First-principles data

crystal, space group, functional, result
monoclinic Ca2Rb2O3, P21/c, r²SCAN + SOC, VB spin splitting 0.00 meV; spin-splitting parameter α of the valence band 0.00 eV Å; SOC-induced conduction-band spin splitting 0.00 meV; spin-splitting coefficient α for conduction electrons 0.00 eV Å
tetragonal Rh2MnW, P4/mmm, DFT (r2SCAN), volume per atom 14.1 Å^3/atom
TiTaVIr, Pmmm, DFT (r2SCAN), orbital-resolved DOS at E_F for Ti 3d (eV⁻¹ per Ti atom) 0.39; orbital-resolved DOS at E_F for Ta 5d (eV⁻¹ per Ta atom) 0.31; orbital-resolved DOS at E_F for V 3d (eV⁻¹ per V atom) 0.92; orbital-resolved DOS at E_F for Ir 5d (eV⁻¹ per Ir atom) 0.22
tetragonal RhTi10Sb5, I422, DFT (r2SCAN), single-crystal elastic constant C11 246 GPa; single-crystal elastic constant C12 101 GPa; single-crystal elastic constant C13 69.0 GPa; single-crystal elastic constant C33 228 GPa; single-crystal elastic constant C44 42.5 GPa; single-crystal elastic constant C66 87.2 GPa